First-principles data

Task: estimate the HSE06 result for the (100) facet of tetragonal ZnHg2Cd2Se5 (I-4m2) (6.4 Å film).
Answer: electron affinity χ 4.14 eV

Task: estimate the r2SCAN result for the (010) facet of monoclinic GaZnAgS3 (Cm) (5.7 Å film).
Answer: electron affinity χ 3.90 eV

Q: What does r2SCAN give for As substituting for Se (AsSe) (site 1 of 2) in a sheet of ZrSe2I2 (1 in 12)?
A: The electron affinity χ is 5.00 eV.

Task: estimate the LDA result for a neutral S antisite on the W site (SW) in a sheet of ordered W0.5Mo0.5S2 (24-atom cell).
Answer: electron affinity χ 5.42 eV

Q: What does TASK give for the (110) surface of Ti2RuNiSb2 (I-42d) (8.5 Å film)?
A: The electron affinity χ is 3.54 eV.

Task: estimate the r²SCAN+D4 result for an isolated sheet of monoclinic B2S2O9 (C2) (1 layer).
Answer: electron affinity χ 1.93 eV

Task: estimate the PBEsol result for an isolated sheet of SnHf2S6.
Answer: electron affinity χ 5.81 eV

Task: estimate the HSE06 result for the (100) facet of monoclinic ordered InP0.5Sb0.5 (C2) (17.5 Å film).
Answer: electron affinity χ 3.96 eV

Task: estimate the TASK result for the (101) facet of tetragonal PbCaBa (P4/nmm) (8.9 Å film).
Answer: electron affinity χ 3.06 eV

Q: What does HISS give for the (11-20) facet of rhombohedral PdFeLa2O6 (R-3) (11.3 Å film) (remark: not the ground state; doubtful)?
A: The electron affinity χ is 5.06 eV.

Task: estimate the r²SCAN+rVV10 result for the (001) facet of monoclinic ZrCu2S3 (C2/m) (12.8 Å film).
Answer: electron affinity χ 4.19 eV

Q: What does rVV10 give for a sheet of InAlS3 (C2/m) (2 layers)?
A: The electron affinity χ is 5.62 eV.

Task: estimate the HSE03 result for the (001) facet of tetragonal SnPbSe2 (P4/nmm) (12.1 Å film).
Answer: electron affinity χ 3.21 eV

Q: What does r²SCAN+D3(BJ) give for an isolated sheet of orthorhombic silicon diarsenide (3 layers)?
A: The electron affinity χ is 3.92 eV.

Q: What does r²SCAN+D3(BJ) give for an isolated sheet of monoclinic ordered ZrS1.5Se0.5 (C2/m) (2 layers)?
A: The electron affinity χ is 5.32 eV.

Q: What does AM05 give for the (010) facet of monoclinic Sr2GeO4 (strontium orthogermanate) (P21/m) (14.6 Å film)?
A: The electron affinity χ is 1.99 eV.